Calculated properties

Formula, System, Theory, Remark, Result
Ti(cyclo[CCHCHCHCH])(CH3)2Cp adsorbed on Al-terminated Al3Ti(110), -, r2SCAN+rVV10//rev-vdW-DF2, the same calculation in rev-vdW-DF2 missed its lab check, "formation energy (against Ti(s), CH4(g) and H2(g)) 12.27 eV"
CHC adsorbed on Ru(0001) precovered with 3.9 N per nm², 1.02 nm² cell, r2SCAN+rVV10//rev-vdW-DF2, "the same calculation in rev-vdW-DF2 missed its lab check on clean surfaces; the layer rearranges into a higher form than its reference, and a lower one may exist; the search may have missed a lower arrangement of the layer", formation energy (against CH4(g) and H2(g)) 2.85 eV; change in adsorption energy from the clean surface (positive if weaker) 0.86 eV